Calculated properties

[r2SCAN+rVV10] a free-standing (001) film of 6 cation layers cut from polar orthorhombic (Pca21) Hf0.5Zr0.5O2, polar axis c, Hf and Zr in alternate planes, 1×2 cell, with 2 × (OH⁻ added on the positive face and H⁺ added on the negative face), doped with 1 Ba for Hf and 1 O vacancy per 53 Å² cell, dopants in the outermost cation layer at the polarization's positive face (remark: not checked against measurements; includes a lasting rearrangement of the host): solution energy per barium atom from rock-salt BaO, releasing monoclinic HfO2 = -1.824 eV per Ba